tetragonal Ga4Si2SeS (I-4) by HSE06 → E_f -0.31 eV/atom
Ca4AlSn3 (I4/mcm), (101) surface, 10.6 Å film by HSE06 → calculated min. direct gap 0.558 eV
HfN (P63/mmc), (11-20) surface, 4.7 Å film by CHGNet 0.3.0 (machine-learned potential) → γ_surf 1.28 J/m²
rhombohedral FePtPdNi(11-20) slab (R3m), thickness t = 4.0 Å by HSE06 → magnetic moment 1.33 Bohr magnetons per atom
rhombohedral LaYGeSe(11-20) slab (R3m), thickness t = 6.3 Å by PBEsol → D(E) averaged from about 0.2 eV below to about 0.2 eV above EF 0.886 states/eV per atom
monoclinic Sr2GdRuO6 (P2_1/c), neutral strontium-on-ruthenium antisite defect (SrRu), 40-atom supercell by HISS (remark: not the ground state) → calculated largest Eg near the Fermi energy 1.035 eV, calculated E_gap (HOMO-LUMO) 0.017 eV, total magnetization of the cell 34 μ_B, largest on-site spin moment 6.861 μ_B
WAl5 (P6322), Bi substituting for Al (site 3 of 3), 1 in 30 by HSE06 → D(E) averaged from about 0.4 eV below to about 0.4 eV above EF 0.189 states/eV per atom
AuSnInSe3 (Cmcm), (110) surface, 11.5 Å film by PBEsol → calculated min. direct gap 0.485 eV
Ti3Rh2NiGaAl2 (Amm2) by PET-OMat-S (machine-learned potential) → E_f -0.70 eV/atom
monoclinic Ge7Si2C3 (Cm), neutral vacancy on the germanium sublattice (VGe) (site 1 of 7), 36-atom supercell by PBEsol → D(E) averaged from about 0.4 eV below to about 0.4 eV above EF 0.135 states/eV per atom
hexagonal MgCuAs(11-20) slab (P6_3mc), thickness t = 4.1 Å by mTASK → calculated min. direct gap 0.821 eV
monoclinic K2CaSnO4 (P2/m), neutral vacancy on the tin sublattice (VSn), 32-atom supercell by r2SCAN → total magnetization of the cell 4 μ_B, largest on-site spin moment 0.859 μ_B
trigonal Ni2Al2Se5 (P-3m1), two-dimensional structure, 1L nanosheet by r²SCAN+rVV10 (remark: not the ground state; doubtful) → cleavage energy Ecl 0.26 J/m²
monoclinic Rh2CoSe6(110) slab (C2/m), thickness t = 7.2 Å by HSE06 → D(E) averaged from about 0.2 eV below to about 0.2 eV above EF 0.273 states/eV per atom
monoclinic InGa3Te2Se2 (Cm), two-dimensional structure, 1L nanosheet by rev-vdW-DF2 (remark: doubtful) → conduction band minimum below the vacuum level 4.74 eV
cubic CrRuIrGa (F-43m) by PBEsol (remark: not the ground state) → lowest zone-center optical phonon frequency (negative if imaginary) 192.6 cm-1